Calculations on HfCdO3 [R-3] (+0.8% equibiaxial strain in (10-10)) with r2SCAN50 yield a theoretical band gap of 7.8 eV. Calculations on MoWNbTa [I4/mmm] (-1.5% equibiaxial strain in (001)) with HSE06 yield a theoretical band gap of 0.0 eV. With HISS, we obtain for Ru2CaSiGe [I4mm] (lattice parameters set to CaCo2SiGe values) a theoretical band gap of 0.0 eV. Calculations on B2NP [P3m1] (+3% equibiaxial strain in (11-20)) with HSE06 yield a theoretical band gap of 1.1 eV.